First-principles data

Sc3YN2 (P63/mmc) (+2.4% biaxial strain in the (0001) plane) was studied in DFT-r2SCAN, where its density of electronic states g(E) within roughly 0.4 eV on either side of the Fermi level equals 0.774 states/eV per atom, its elastic strain energy equals 15.36 meV/atom and its mean biaxial stress (tension positive) equals 5.806 GPa.